Simulation summary

CaCu₂ [Fd3̄m, #227] / r2SCAN / bulk modulus: 69 GPa
Hf2Pd3Hg [P4mm] / r2SCAN / bulk modulus: 160 GPa
AlB₈Hf₃ [P6/mmm, #191] / r2SCAN / bulk modulus: 234 GPa
PdSeY₂ [R3̄m, #166] / r2SCAN+rVV10 / bulk modulus: 78 GPa